- Mg4PBr5 (space group P-62m): PBE0@PBE calculated smallest direct gap 3.830 eV
- ZrO2 (space group P42/nmc), (100) surface, 3.6 Å film: optB88-vdW calculated smallest direct gap 3.598 eV [measured: ZrO2 (tetragonal, P42/nmc): smallest direct gap = 5.87 eV (film, nanostructure, 5 nm layers in Al2O3 nanolaminate, Al2O3 absorption subtracted, optical transmission and reflection)]